crystal; symmetry; theory; result
LuRh(BO3)2; R-3; r2SCAN+rVV10; net magnetic moment μ 0.00 Bohr magnetons per atom
KYPt2As2; P63/mmc; r2SCAN; formation enthalpy -0.98 eV/atom
TiMnAl; Amm2, #38; r2SCAN; calculated electronic band gap 0.00 eV
ScThS3; Cmcm, #63; r2SCAN; net magnetic moment μ 0.00 Bohr magnetons per atom
KPt2Zn2; P-3m1, #164; r2SCAN; K0 40 GPa
ThCI; C2/m, #12; r2SCAN+rVV10; calculated electronic band gap 0.00 eV
Ni2Mn5O12; P-1, #2; PBE; "site magnetic moment (max.) 2.37 μB; μ0M 0.67 T; min(E_non-FM) − EFM -117.1 meV per magnetic atom"
LiYBe2F8; I-4m2; DD-r2SCANH with spin-orbit coupling; calculated electronic band gap 14.48 eV